{"formula": "Tl2Te3", "sg": "C2/c", "case": "holes", "xc": "r2SCAN with spin–orbit coupling", "remark": "The undoped crystal's own electrons and holes change the coefficient by 10 μV/K or more up to 10¹⁸ per cm³ at 600 K and up to 10¹⁹ at 900 K, and the second set's often at heavier doping and lower temperature too. Those values, of which some even have their sign reversed, hang on the gap, and on giving electrons and holes the same relaxation time. r2SCAN usually makes a gap too narrow. HSE06 gives these bands a gap of 0.68 eV", "Seebeck coefficient S at T = 300 K and doping concentration 1e+18 cm⁻³ [uV/K]": 494, "Seebeck coefficient S at T = 300 K and doping concentration 1e+19 cm⁻³ [uV/K]": 302, "Seebeck coefficient S at T = 300 K and doping concentration 1e+20 cm⁻³ [uV/K]": 156, "Seebeck coefficient S at T = 300 K and doping concentration 1e+21 cm⁻³ [uV/K]": 63}
{"formula": "AgIn3As2S2", "sg": "P-4m2, tetragonal", "case": "free carriers (electrons)", "xc": "HSE06 with spin–orbit coupling", "Seebeck coefficient S at T = 300 K and doping concentration 1e+18 cm⁻³ [uV/K]": -177, "Seebeck coefficient S at T = 300 K and doping concentration 1e+19 cm⁻³ [uV/K]": -57}
{"formula": "Ga2SbS4", "sg": "P4/nnc, tetragonal", "case": "hole transport", "xc": "HSE06 with spin–orbit coupling", "Seebeck coefficient S at T = 300 K and doping concentration 1e+18 cm⁻³ [uV/K]": 643, "Seebeck coefficient S at T = 300 K and doping concentration 1e+19 cm⁻³ [uV/K]": 445, "Seebeck coefficient S at T = 300 K and doping concentration 1e+20 cm⁻³ [uV/K]": 252, "Seebeck coefficient S at T = 300 K and doping concentration 1e+21 cm⁻³ [uV/K]": 86}
{"formula": "RbBiS2", "sg": "R-3m, rhombohedral", "case": "free carriers (electrons)", "xc": "r2SCAN with spin–orbit coupling", "remark": "The undoped crystal's own electrons and holes change the coefficient by 10 μV/K or more up to 10¹⁸ per cm³ at 900 K, and the second set's often at heavier doping and lower temperature too. Those values hang on the gap, and on giving electrons and holes the same relaxation time. r2SCAN usually makes a gap too narrow. HSE06 gives these bands a gap of 1.49 eV", "Seebeck coefficient S at T = 300 K and doping concentration 1e+18 cm⁻³ [uV/K]": -392, "Seebeck coefficient S at T = 300 K and doping concentration 1e+19 cm⁻³ [uV/K]": -205, "Seebeck coefficient S at T = 300 K and doping concentration 1e+20 cm⁻³ [uV/K]": -75}
{"formula": "MoAl5", "sg": "P6322, hexagonal", "case": "free carriers (electrons)", "xc": "HSE06 with spin–orbit coupling", "Seebeck coefficient S at T = 300 K and doping concentration 1e+18 cm⁻³ [uV/K]": 3, "Seebeck coefficient S at T = 300 K and doping concentration 1e+19 cm⁻³ [uV/K]": 3, "Seebeck coefficient S at T = 300 K and doping concentration 1e+20 cm⁻³ [uV/K]": 3, "Seebeck coefficient S at T = 300 K and doping concentration 1e+21 cm⁻³ [uV/K]": 2}
{"formula": "Sr2Nb2O7", "sg": "Cmcm, orthorhombic", "case": "free carriers (electrons)", "xc": "HSE06 with spin–orbit coupling", "Seebeck coefficient S at T = 300 K and doping concentration 1e+18 cm⁻³ [uV/K]": -476, "Seebeck coefficient S at T = 300 K and doping concentration 1e+19 cm⁻³ [uV/K]": -282, "Seebeck coefficient S at T = 300 K and doping concentration 1e+20 cm⁻³ [uV/K]": -115, "Seebeck coefficient S at T = 300 K and doping concentration 1e+21 cm⁻³ [uV/K]": -38}
{"formula": "zavaritskite (BiOF)", "case": "free carriers (electrons)", "xc": "r2SCAN with spin–orbit coupling", "Seebeck coefficient S at T = 300 K and doping concentration 1e+18 cm⁻³ [uV/K]": -442, "Seebeck coefficient S at T = 300 K and doping concentration 1e+19 cm⁻³ [uV/K]": -248, "Seebeck coefficient S at T = 300 K and doping concentration 1e+20 cm⁻³ [uV/K]": -89, "Seebeck coefficient S at T = 300 K and doping concentration 1e+21 cm⁻³ [uV/K]": -21}
{"formula": "InAs3O9", "sg": "Cc, monoclinic", "case": "hole transport", "xc": "HSE06 with spin–orbit coupling", "Seebeck coefficient S at T = 300 K and doping concentration 1e+18 cm⁻³ [uV/K]": 650, "Seebeck coefficient S at T = 300 K and doping concentration 1e+19 cm⁻³ [uV/K]": 452, "Seebeck coefficient S at T = 300 K and doping concentration 1e+20 cm⁻³ [uV/K]": 260, "Seebeck coefficient S at T = 300 K and doping concentration 1e+21 cm⁻³ [uV/K]": 94}
{"formula": "Y2Ti2O5Se2", "sg": "I4/mmm, tetragonal", "case": "hole transport", "xc": "HSE06 with spin–orbit coupling", "Seebeck coefficient S at T = 300 K and doping concentration 1e+18 cm⁻³ [uV/K]": 471, "Seebeck coefficient S at T = 300 K and doping concentration 1e+19 cm⁻³ [uV/K]": 273, "Seebeck coefficient S at T = 300 K and doping concentration 1e+20 cm⁻³ [uV/K]": 85, "Seebeck coefficient S at T = 300 K and doping concentration 1e+21 cm⁻³ [uV/K]": 56}
{"formula": "beta-HfNCl", "case": "hole transport", "xc": "r2SCAN with spin–orbit coupling", "Seebeck coefficient S at T = 300 K and doping concentration 1e+18 cm⁻³ [uV/K]": 509, "Seebeck coefficient S at T = 300 K and doping concentration 1e+19 cm⁻³ [uV/K]": 313, "Seebeck coefficient S at T = 300 K and doping concentration 1e+20 cm⁻³ [uV/K]": 136, "Seebeck coefficient S at T = 300 K and doping concentration 1e+21 cm⁻³ [uV/K]": 34}
{"formula": "Ba2CaBi2", "sg": "Cmc21", "case": "electrons", "xc": "r2SCAN with spin–orbit coupling", "remark": "The undoped crystal's own electrons and holes change the coefficient by 10 μV/K or more up to 10¹⁸ per cm³ at 900 K, and the second set's often at heavier doping and lower temperature too. Those values hang on the gap, and on giving electrons and holes the same relaxation time. r2SCAN usually makes a gap too narrow. HSE06 gives these bands a gap of 0.95 eV", "Seebeck coefficient S at T = 300 K and doping concentration 1e+18 cm⁻³ [uV/K]": -386, "Seebeck coefficient S at T = 300 K and doping concentration 1e+19 cm⁻³ [uV/K]": -197, "Seebeck coefficient S at T = 300 K and doping concentration 1e+20 cm⁻³ [uV/K]": -63, "Seebeck coefficient S at T = 300 K and doping concentration 1e+21 cm⁻³ [uV/K]": -39}
{"formula": "BiTeSe", "sg": "C2/m, monoclinic", "case": "hole transport", "xc": "HSE06 with spin–orbit coupling", "Seebeck coefficient S at T = 300 K and doping concentration 1e+18 cm⁻³ [uV/K]": 133, "Seebeck coefficient S at T = 300 K and doping concentration 1e+19 cm⁻³ [uV/K]": 188, "Seebeck coefficient S at T = 300 K and doping concentration 1e+20 cm⁻³ [uV/K]": 114, "Seebeck coefficient S at T = 300 K and doping concentration 1e+21 cm⁻³ [uV/K]": 49}
{"formula": "rock-salt ScAs", "sg": "Fm-3m", "case": "electrons", "xc": "HSE06 with spin–orbit coupling", "Seebeck coefficient S at T = 300 K and doping concentration 1e+18 cm⁻³ [uV/K]": -5, "Seebeck coefficient S at T = 300 K and doping concentration 1e+19 cm⁻³ [uV/K]": -5, "Seebeck coefficient S at T = 300 K and doping concentration 1e+20 cm⁻³ [uV/K]": -6, "Seebeck coefficient S at T = 300 K and doping concentration 1e+21 cm⁻³ [uV/K]": -8}
{"formula": "K4SiO4", "sg": "P21/c, monoclinic", "case": "free carriers (electrons)", "xc": "r2SCAN with spin–orbit coupling", "Seebeck coefficient S at T = 300 K and doping concentration 1e+18 cm⁻³ [uV/K]": -403, "Seebeck coefficient S at T = 300 K and doping concentration 1e+19 cm⁻³ [uV/K]": -212, "Seebeck coefficient S at T = 300 K and doping concentration 1e+20 cm⁻³ [uV/K]": -68}
{"formula": "Rb2Cr2O7", "sg": "C2/c, monoclinic", "case": "hole transport", "xc": "HSE06 with spin–orbit coupling", "remark": "The holes are so heavy that they may hop rather than move in bands, which the calculation assumes", "Seebeck coefficient S at T = 300 K and doping concentration 1e+18 cm⁻³ [uV/K]": 783, "Seebeck coefficient S at T = 300 K and doping concentration 1e+19 cm⁻³ [uV/K]": 585, "Seebeck coefficient S at T = 300 K and doping concentration 1e+20 cm⁻³ [uV/K]": 386, "Seebeck coefficient S at T = 300 K and doping concentration 1e+21 cm⁻³ [uV/K]": 189}
{"formula": "InSb2Se", "sg": "C2/m", "case": "electrons", "xc": "HSE06 with spin–orbit coupling", "Seebeck coefficient S at T = 300 K and doping concentration 1e+18 cm⁻³ [uV/K]": -254, "Seebeck coefficient S at T = 300 K and doping concentration 1e+19 cm⁻³ [uV/K]": -176, "Seebeck coefficient S at T = 300 K and doping concentration 1e+20 cm⁻³ [uV/K]": -82, "Seebeck coefficient S at T = 300 K and doping concentration 1e+21 cm⁻³ [uV/K]": -37}